A (010) slab of FePdSb4 [P21/c] (film thickness 9.5 Å) was studied in HISS (remark: doubtful: it includes the strain energy of another functional's geometry), where its surface energy σ equals 0.65 J/m².

Within HSE, the (010) surface of IrP2 [P21/c] (14.5 Å film) (remark: doubtful: it includes the strain energy of another functional's geometry) is found to have a surface energy σ of 1.97 J/m².

A (100) slab of ZrMoSi [Pnma] (film thickness 3.5 Å) was studied in r²SCAN, where its surface energy σ equals 2.73 J/m².

A (010) slab of SmSeO3Cl [Pnma] (film thickness 3.6 Å) was studied in MACE-MPA-0+D3(BJ) (machine-learned potential), where its surface energy σ equals 0.60 J/m².

Within GGA-PBEsol, a (100) slab of Cs2IrClBr5 [I4mm] (film thickness 7.4 Å) is found to have a surface energy σ of 0.10 J/m².

Within HSEsol, the (100) surface of Sc5Co [C2/m] (5.1 Å film) (remark: doubtful: it includes the strain energy of another functional's geometry) is found to have a surface energy σ of 1.25 J/m².

The (0001) surface of La2Pd6Al [R-3m] (17.4 Å film) was studied in r²SCAN, where its surface energy σ equals 0.98 J/m².

Within HSE, the (010) surface of BiInO3 [Pna21] (5.6 Å film) is found to have a surface energy σ of 0.52 J/m².

The (010) surface of Sc5As4Se [Immm] (10.8 Å film) was studied in HSE (remark: doubtful: it includes the strain energy of another functional's geometry), where its surface energy σ equals 0.66 J/m².

Within r²SCAN, a (010) slab of Ca2Ni [Pnma] (film thickness 3.9 Å) is found to have a surface energy σ of 0.76 J/m².

Within HSE, a (101) slab of Rb2TeBr4I2 [I4/m] (film thickness 19.1 Å) is found to have a surface energy σ of 0.04 J/m².

Within MACE-MPA-0 (machine-learned potential), the (11-20) surface of SrMg2As2 [P-3m1] (8.8 Å film) is found to have a surface energy σ of 0.74 J/m².

Within PET-MAD-S 1.6 (machine-learned potential), the (001) surface of IrBiP [P21/c] (11.7 Å film) is found to have a surface energy σ of 1.15 J/m².

Within HISS, a (010) slab of Cu3AsTe4 [Pmn21] (film thickness 14.3 Å) (remark: doubtful: it includes the strain energy of another functional's geometry) is found to have a surface energy σ of 0.40 J/m².

A (001) slab of TiCuSb [I4/mmm] (film thickness 6.7 Å) was studied in PET-MAD-S 1.6 (machine-learned potential), where its surface energy σ equals 0.96 J/m².

Within LDA, a (100) slab of alpha-NbPt3 (film thickness 6.8 Å) (remark: doubtful: it includes the strain energy of another functional's geometry) is found to have a surface energy σ of 2.22 J/m².